Computed values

ordered Ba₀.₅Sr₀.₅Y₂CuO₅ [Pmc2₁, no. 26] was studied in r2SCAN, where its hole effective mass along the c axis equals 12 m_e, its m*_h,a equals 22 m_e and its hole effective mass along the b axis equals 48 m_e.
Within r2SCAN, IrZnCaO₅ [C2/c, no. 15] is found to have a m_h* (8° from c) of 1.9 m_e, an effective mass of holes at 8° to the bc-plane normal of 2.1 m_e and a hole effective mass along the b axis of 26 m_e.
yavapaiite-type BaSnP₂O₈ was studied in r2SCAN, where its m_h* (34° from c) equals 1.6 m_e, its hole effective mass along the b axis equals 2.1 m_e and its effective mass of holes at 34° to the bc-plane normal equals 13 m_e.
Within r2SCAN, CsNbF6 [R-3] is found to have a hole effective mass in the ab plane of 27 m_e.
Within r2SCAN, CuTlIF₂ [P2₁/m, no. 11] is found to have an effective mass of holes at 13° to the ab-plane normal of 0.46 m_e, a hole eff. mass (13° from a) of 2.8 m_e and a hole effective mass along the b axis of 2.9 m_e.
FeKP₂S₇ [C2, no. 5] was studied in r2SCAN, where its hole eff. mass (12° from a) equals 2.6 m_e, its effective mass of holes at 12° to the ab-plane normal equals 5.0 m_e and its hole effective mass along the b axis equals 5.7 m_e.
C₁₆H₁₆NOP [P2₁, no. 4] was studied in r2SCAN+rVV10, where its hole effective mass along the b axis equals 11 m_e and its hole eff. mass (8° from a) equals 33 m_e.
Within r2SCAN, Fe₂Sr₂LiN₃ [C2/c, no. 15] is found to have a hole mass m_h at 6 degrees from [10−1] of 0.39 m_e, a hole effective mass along the b axis of 2.2 m_e and a hole mass m_h at 6 degrees from [101] of 7.7 m_e.